Calculated properties

HSE06 predicts that Al₄P₂AsSb in Pmm2 has a highest zone-centre vibration of the computed cell of 407.5 cm⁻¹.
r2SCAN predicts that MgCd2Hg2O5 in P1 has a highest zone-centre vibration of the computed cell of 520.3 cm⁻¹.
HSE06 predicts that SnZn₂Se₃S in Cm has a highest zone-centre vibration of the computed cell of 335.8 cm⁻¹ and an energy of mixing from Zn2SnSe4 and Zn2SnS4 in the I-42m structure of 2.902 meV/atom.
MACE-MPA-0 (machine-learned potential) predicts that C11b Ni₂Ta has a highest zone-centre vibration of the computed cell of 214.9 cm⁻¹.
HSE06 gives MgCa₄Te₂S₃ in Imm2 a highest zone-centre vibration of the computed cell of 312.6 cm⁻¹.
r2SCAN gives In5SnBiSb2Te in P1 a highest zone-centre vibration of the computed cell of 185.8 cm⁻¹ and an energy of mixing from In5SnSb3Te and In5SnBi3Te in the P1 structure of 0.880 meV/atom.
PBEsol gives AlInTlAgF₆ in F4̄3m a highest zone-centre vibration of the computed cell of 559.7 cm⁻¹.
SevenNet-0 (machine-learned potential) predicts that chalcopyrite CuAlS2 in I-42d has a highest zone-centre vibration of the computed cell of 404.0 cm⁻¹.
MACE-MPA-0 (machine-learned potential) gives CrV₂W in P4mm a highest zone-centre vibration of the computed cell of 314.9 cm⁻¹.
HSE06 predicts that BaCaBeN2 in Cmcm has a highest zone-centre vibration of the computed cell of 1238 cm⁻¹.
HSE06 predicts that Li₄S₃OH₄ in Pm has a highest zone-centre vibration of the computed cell of 3779 cm⁻¹.
r2SCAN+D3(BJ) gives ScFBrI in R3m a highest zone-centre vibration of the computed cell of 331.7 cm⁻¹.
HSE06 predicts that KCuS in Cmcm has a highest zone-centre vibration of the computed cell of 307.7 cm⁻¹.
AM05 predicts that InScN₂ in P4̄m2 has a highest zone-centre vibration of the computed cell of 622.7 cm⁻¹ and an energy of mixing from InN and ScN in the F-43m structure of 0.056 meV/atom.
r2SCAN gives AlNi₂Zr₂Sb in I4̄2d a highest zone-centre vibration of the computed cell of 328.5 cm⁻¹.
AM05 gives AuRbC₂ in P4₂/mmc a highest zone-centre vibration of the computed cell of 1997 cm⁻¹.